Calculated properties

tetragonal CuTiZr (space group I4mm) by r2SCAN meta-GGA => magnetic moment 0.00 μB per atom
triclinic V3MgO8 (space group P1) by r2SCAN meta-GGA => magnetic moment 0.08 μB per atom
orthorhombic Mn3YCa2O9 (space group Pnma) by r2SCAN+U (remark: the magnetic order is undecided) => magnetic moment 0.67 μB per atom
kesterite Ag2ZnGeS4 (space group I-4) by r2SCAN meta-GGA => magnetic moment 0.00 μB per atom
tetragonal Co2Na4K2O5 (space group P42/mnm) by r2SCAN+rVV10 => magnetic moment 0.00 μB per atom
orthorhombic Ga3Ni2Dy3 (space group Cmcm) by r2SCAN meta-GGA (remark: 4f moments left out) => magnetic moment 0.00 μB per atom
hexagonal Li3OBr (space group P63/mmc) by r2SCAN meta-GGA => magnetic moment 0.00 μB per atom
Sr3CaS4 (space group Cmmm) by r2SCAN+rVV10 => magnetic moment 0.00 μB per atom
rhombohedral V7Ti (space group R-3m) by DFT (PBEsol) => magnetic moment 0.00 μB per atom
tetragonal RhSr2O4 (space group I4/mmm) by r2SCAN meta-GGA (remark: the magnetic order is undecided) => magnetic moment 0.16 μB per atom
tetragonal Co2MgLu3 (space group P4/mmm) by r2SCAN meta-GGA => magnetic moment 0.20 μB per atom
GeSiS4 (space group I-4) by r2SCAN meta-GGA => magnetic moment 0.00 μB per atom